Simulation summary

r2SCAN+rVV10 run on KAlS2 in C2/c, monoclinic finished: ΔE_hull = 47 meV per atom, cohesive energy = 4.19 eV per atom, ρ = 2.09 g/cm³
r²SCAN run on Co13Ga3 in Amm2 finished: stiffness coefficient c11 = 246 GPa, stiffness coefficient c12 = 165 GPa, stiffness coefficient c13 = 144 GPa, stiffness coefficient c22 = 225 GPa, stiffness coefficient c23 = 172 GPa, stiffness coefficient c33 = 236 GPa
r2SCAN+rVV10 run on MoTeSe in P-6m2, hexagonal finished: shortest Mo–Se distance = 2.55 angstrom, shortest Mo–Te distance = 2.70 angstrom
r²SCAN run on Ba3Lu2Zn5O11 in F-43m, cubic finished: compression modulus = 109 GPa
r²SCAN run on α-quartz-type AlPO4 finished: electric field gradient (EFG) V_zz at aluminum nuclei = 1.06 ×10²¹ V/m², quadrupole asymmetry parameter for aluminum = 0.37, size of the Al NMR quadrupolar coupling C_Q = 3.75 MHz, highest-frequency Al NQR line = 1.10 MHz, electric field gradient (EFG) V_zz at phosphorus nuclei = 0.53 ×10²¹ V/m², quadrupole asymmetry parameter for phosphorus = 0.83
r2SCAN+rVV10 run on NaLaZnTe3 in Cmcm, orthorhombic finished: barycentre of the filled part of the Te 5s band referenced to the valence band edge E_v = -10.28 eV, occupation n_5p per Te atom = 4.8, barycentre of the filled part of the Te 5p band referenced to the valence band edge E_v = -1.68 eV
r²SCAN run on La2Mo2Si2C in C2/m, monoclinic finished: shortest Mo–C distance = 2.03 angstrom, shortest Mo–Si distance = 2.56 angstrom, shortest La–C distance = 2.75 angstrom
r²SCAN run on Ca4IrAg in C2/c, monoclinic finished: Ca 3d contribution to N(E_F) in states per eV per Ca atom = 0.39, Ir 5d contribution to N(E_F) in states per eV per Ir atom = 0.18, Ag 4d contribution to N(E_F) in states per eV per Ag atom = 0.022